First-principles data

Calculations on CHf3O8 (R3m, rhombohedral) with DFT (PBEsol) yield a volume of 23.2 Å3/atom.